Simulation summary

According to PBE, Al3InN2As2 in Pm, #6 has a mean density of states in a window of roughly ±0.4 eV centred on E_F of 0.129 states/eV per atom.

In the lab, SiC (4H, P63mc) shows an electron affinity of 3.2 eV. According to LAK, a free-standing 2D crystal of silicon carbide in P-6m2, #187 (number of layers: 1) has a conduction band minimum below the vacuum level of 2.26 eV.

According to PBEsol, ZrHfSr2O6 in P4/mbm, #127 has a crystal density of 6.610 g cm⁻³, an average nearest-neighbor distance of 2.175 Å, a unit-cell edge length a of 5.725 Å, a lattice parameter c of 8.292 Å and a Zr–neighbour distance averaged over the 6 closest atoms of 2.084 Å.

According to r²SCAN, Na4HgP2 in R-3m has a calculated largest energy gap near the Fermi level of 1.250 eV and a calculated energy gap between occupied and unoccupied states of 1.250 eV.